- AgFeV₂O₇ in P1̄: r²SCAN+U (remark: without scattering by spins) lattice thermal conductivity along the a axis at 300 K from the Boltzmann transport equation with r2SCAN+U 1.67 W/mK, lattice thermal conductivity along the b axis at 300 K (BTE, r2SCAN+U) 1.70 W/mK, c-axis lattice thermal conductivity at 300 K from the Boltzmann transport equation with r2SCAN+U 1.68 W/mK, maximum directional κL at 300 K from the r2SCAN+U phonon Boltzmann transport equation 1.77 W/mK, average lattice thermal conductivity of the isotopically pure crystal at 300 K (BTE, r2SCAN+U) 1.70 W/mK
- K₂NaAgAl₄S₈(101) in P2₁/c: r²SCAN+rVV10 surface energy per unit area 0.7 J m⁻²
- V₇SbO₂₀ in P1: r²SCAN+rVV10 magnetization M 0.0 μB per atom
- calcite-type TiBO₃: r2SCAN bulk modulus K 192 GPa